Within r²SCAN, tetragonal strontium zinc gallium germanide Sr2ZnGa4Ge3 (P-4m2) is found to have a colour parameter L* of 83, a CIELAB a* of -1, a CIELAB b* of 3 and a CIELAB chroma of 3.

Within r²SCAN, monoclinic YAu8In2 intermetallic (C2/m) is found to have a colour parameter L* of 84, a CIELAB a* of -1, a CIELAB b* of 5 and a CIELAB chroma of 5.

tetragonal Ba2Ag4AuZn3 intermetallic (P-4m2) was studied in r²SCAN, where its colour parameter L* equals 88, its CIELAB a* equals -4, its CIELAB b* equals 2 and its CIELAB chroma equals 4.

orthorhombic Co5Ir intermetallic (Cmmm) was studied in r²SCAN, where its colour parameter L* equals 84, its CIELAB a* equals -1, its CIELAB b* equals 5 and its CIELAB chroma equals 5.

La8PtSn2 (C2/m) was studied in r²SCAN, where its colour parameter L* equals 79, its CIELAB a* equals 1, its CIELAB b* equals 3 and its CIELAB chroma equals 3.

cubic WFe4Pt intermetallic (F-43m) was studied in r²SCAN, where its colour parameter L* equals 81, its CIELAB a* equals -1, its CIELAB b* equals 2 and its CIELAB chroma equals 2.

orthorhombic Pt2TlSn intermetallic (Pmmn) was studied in r²SCAN, where its colour parameter L* equals 81, its CIELAB a* equals -1, its CIELAB b* equals 7 and its CIELAB chroma equals 7.

hexagonal hafnium zinc gallium carbide Hf4ZnGaC2 (P-6m2) was studied in r²SCAN, where its colour parameter L* equals 70, its CIELAB a* equals 7, its CIELAB b* equals 1 and its CIELAB chroma equals 7.